Simulation summary

ordered MgS0.25Se0.5Te0.25 [P-4m2] by LDA => softest optical mode frequency at q = 0 (negative if unstable) 47.15 cm^-1, average high-frequency dielectric constant 4.993, static refractive index n(0) averaged over directions 2.235, linear birefringence (e-ray index minus o-ray index) 0.000
ordered Cd0.25Zn0.75Se0.75Te0.25 [Cm], uniaxial [001] strain of -3% by PBEsol => V/N 25 Å³ per atom
intermetallic Au2AgCuIn2 [P-4m2] by HSE06 => computed band gap 0.0 eV
molybdenum vanadium carbide (MoVC) [I-42d] by PET-MAD-S 1.6 (machine-learned potential) (remark: without LO-TO splitting) => highest phonon wavenumber at q = 0 (without LO–TO splitting) 714 cm^-1
Ag2Ru5 [I4/mmm] by r2SCAN+SOC => ΔEf 0.2 eV atom⁻¹
antifluorite lithium oxide, -1.5% (110) biaxial strain by r2SCAN => strain-induced change in total energy 2.537 meV atom⁻¹, half-trace of the in-plane stress tensor (compression negative) -3.486 GPa
Cd2Mg2S3Te [R3m] by HSE06 => computed band gap 1.1 eV
intermetallic MoNiCu [P-6m2] by EAM (force field) => V/N 14 Å³ per atom